ωB97X-D3(BJ) predicts that the protolysis transition state (HfF4 + CH3C(O)OH → Hf(CH3C(O)O)F3 + HF, gas phase) (S = 0 pathway) has a length of the Hf-F bond being cleaved of 2.26 Å, a MBO(Hf–F) for the breaking bond of 0.35, a length of the H-O bond being cleaved of 1.40 Å, a MBO(H–O) for the breaking bond of 0.25, a r_Hf–O (forming bond) of 2.17 Å and a Hf–O Mayer bond order (forming bond) of 0.75. ωB97X-D3(BJ) gives the transition state of the gas-phase protolysis HfF4 + HBr → HfBrF3 + HF (singlet path) a length of the Hf-F bond being cleaved of 2.09 Å, a MBO(Hf–F) for the breaking bond of 0.57, a length of the H-Br bond being cleaved of 1.61 Å, a MBO(H–Br) for the breaking bond of 0.60, a r_Hf–Br (forming bond) of 2.80 Å and a Hf–Br Mayer bond order (forming bond) of 0.47.